Simulation summary

compound & system & functional & remark & ⁷¹Ga quadrupole coupling C_Q (eQV_zz/h) [MHz] \\
\hline
amorphous ternary oxide containing indium and gallium in a mole ratio of 1 to 5 & Ga atom (bonded to 5 O at 1.87 to 2.10 Å), undefected host, quenched structure no. 7 & HSE06 on r²SCAN geometries & such values missed their lab check; a learned potential made the glass & 21.5 \\